First-principles data

Q: What does r2SCAN+D3(BJ) give for the point defect O_N (site 4 of 4) in Ti2ZrN3 (space group P-3m1, No. 164) (substitution level 1/24) (remark: doubtful: it includes the strain energy of another functional's geometry)?
A: The substitution energy is -1.51 eV.

Task: estimate the PBEsol+DMFT result for the (100) surface of Zr2Co2Al (space group P4/mbm) (3.4 Å film).
Answer: largest lasting moment of a d shell in the paramagnet 0.079 μB, largest instantaneous moment of a d shell 1.434 μB and mass enhancement of the quasiparticles 1.138

Q: What does vdW-DF-cx give for Li3Ba3SbBi2 (space group P-62m, No. 189)?
A: The volume is 32.2 Å³ per atom.

Q: What does WC give for the (100) surface of ZrCoGe (space group P4/nmm) (7.6 Å film)?
A: The work function is 3.64 eV.

Task: estimate the PBEsol result for the (111) surface of Rh3Sn (space group Pm-3m) (4.5 Å film).
Answer: density of states within about 0.2 eV of the Fermi level 1.333 states/eV per atom

Task: estimate the r2SCAN+D4 result for the point defect Cl_O in kusachiite (CuBi2O4) (substitution level 1/16) (remark: not the ground state; doubtful: it includes the strain energy of another functional's geometry).
Answer: substitution energy 1.90 eV

Task: estimate the PBEsol result for the CuPd7As2 (100) surface (space group I4/mmm, No. 139) (4.0 Å thick).
Answer: surface energy 1.36 J/m²

Task: estimate the MS-B86bl result for the AlAuTi (11-20) surface (space group P-6m2, No. 187) (10.9 Å thick).
Answer: density of states within about 0.2 eV of the Fermi level 0.985 states/eV per atom

Q: What does SevenNet-0 (machine-learned potential) give for the point defect V_Al⁰ (next to 6 Al, 6 Pt and 1 Rh) in Al4Pt3Rh (space group R3, No. 146) (relative to the pure elements, supercell of 32 atoms)?
A: The formation energy is 2.02 eV.

Task: estimate the r2SCAN+D3(BJ) result for the point defect C_O (4-fold site) in wolframite-type VInO4 (space group P2/c, No. 13) (substitution level 1/32) (remark: doubtful: the cells may differ in a second way, such as a distortion that only some of them made, so their differences needn't come from the stated change).
Answer: calculated widest gap near the Fermi level 1.283 eV and calculated gap between filled and empty levels 1.283 eV

Task: estimate the MS2 result for the point defect N_i⁰ in GaFe6Ge (space group P-6m2, No. 187) (cell size N_atoms = 24).
Answer: density of states within about 0.4 eV of the Fermi level 0.601 states/eV per atom, spin polarisation near the Fermi level -13.81 %, net spin moment of the cell 39.63 μB and largest spin moment on one atom 2.429 μB

Task: estimate the HSE06 result for the point defect Ge_C in rhombohedral silver fulminate (AgNCO) (substitution level 1/6) (remark: doubtful: the cell isn't fully relaxed).
Answer: calculated widest gap near the Fermi level 2.907 eV and calculated gap between filled and empty levels 2.907 eV

Q: What does rev-vdW-DF2 give for Bi3SbSe8 (space group P1)?
A: The formation energy is -0.25 eV per atom.

Q: What does r2SCAN give for the Pd3Co5 (11-20) surface (space group P3m1, No. 156) (6.5 Å thick)?
A: The density of states within about 0.2 eV of the Fermi level is 0.788 states/eV per atom, the spin polarisation near the Fermi level is -61.35 % and the largest spin moment on one atom is 2.205 μB.

Q: What does HSE06 give for Pb substituting for Hf in HfO2 (space group Pca21) (1 in 8)?
A: The calculated widest gap near the Fermi level is 3.828 eV and the calculated gap between filled and empty levels is 3.828 eV.
In experiments on undoped HfO2 (phase not stated), the band gap is 5.78 eV.

Task: estimate the HISS result for the (10-11) surface of Cu3Si2 (space group R-3m) (4.6 Å film).
Answer: calculated band gap 0.00 eV

Task: estimate the PBEsol result for AuTa5 (space group Cmmm, No. 65).
Answer: density of states within about 0.4 eV of the Fermi level 0.897 states/eV per atom

Task: estimate the r2SCAN result for the point defect Fe_Si in TaSi2 (space group P3112, No. 151) (substitution level 1/18).
Answer: lattice constant a 4.772 Å, lattice constant c 6.598 Å, mean distance from the doped site to its 14 nearest neighbours 2.826 Å and change in volume per atom 0.318 %

Task: estimate the HISS result for the (11-20) surface of Al4PAsSb2 (space group P3m1) (6.2 Å film).
Answer: calculated band gap 1.47 eV

Q: What does LDA give for the SnPb2SSe2 (11-20) surface (space group P-3m1, No. 164) (6.3 Å thick) (remark: doubtful: it includes the strain energy of another functional's geometry)?
A: The surface energy is 0.66 J/m².

Q: What does HISS give for the In2Au5 (001) surface (space group C2/c, No. 15) (11.3 Å thick) (remark: doubtful: it includes the strain energy of another functional's geometry)?
A: The surface energy is 0.94 J/m².

Task: estimate the r2SCAN result for the Ni2PdCo2 (110) surface (space group I4/mmm, No. 139) (5.4 Å thick).
Answer: work function 4.76 eV

Task: estimate the LDA result for the point defect Sn_Te⁰ (next to 1 Sn and 2 Zr) in SnZrTe4 (space group Imma, No. 74) (cell size N_atoms = 24).
Answer: density of states within about 0.4 eV of the Fermi level 0.462 states/eV per atom

Q: What does r2SCAN give for the Hf4CN (010) surface (space group Cmmm, No. 65) (7.5 Å thick)?
A: The calculated band gap is 0.00 eV.

Task: estimate the r2SCAN result for a neutral Rb vacancy (6-fold site) in Rb3NaRu2O8 (space group P-3m1) (42-atom cell, from the pure elements).
Answer: formation energy 3.82 eV

Q: What does HSE06 give for Cd2Ge2As3P (space group C2, No. 5)?
A: The onset of strong absorption (10 per μm) is 1.998 eV, the reflectance at 589 nm is 42.25 %, the refractive index at 589 nm is 4.565, the extinction coefficient at 589 nm is 0.805, the refractive index at 193 nm is 1.617 and the extinction coefficient at 193 nm is 2.538.

Q: What does SG4 give for a (100)-oriented slab of Sn2ZnLu (~8 Å thick, outermost Lu replaced by Y)?
A: The work function is 3.70 eV.

Q: What does r2SCAN give for the point defect Rh_Sn⁰ (7-fold site) in Sn7Rh3 (space group Im-3m, No. 229) (cell size N_atoms = 40)?
A: The mean outward shift of the defect site's first shell of neighbours is -0.091 Å and the largest shift of a host atom is 0.318 Å.

Task: estimate the r2SCAN result for Ru2YbSi2 (space group I4/mmm, No. 139).
Answer: volume 16.5 Å³ per atom

Q: What does HSE06 give for the CrThS3 (001) surface (space group Pnma, No. 62) (11.7 Å thick) (remark: not the ground state; doubtful)?
A: The ionization energy is 4.04 eV.

Task: estimate the PBEsol result for Mn6BSiGe (space group P-6).
Answer: formation energy -0.30 eV per atom

Q: What does SevenNet-l3i5 (machine-learned potential) give for a neutral As-on-Al antisite (next to 4 As) in In5Al2As6Sb (space group Cm) (28-atom cell, from the pure elements)?
A: The formation energy is 1.61 eV.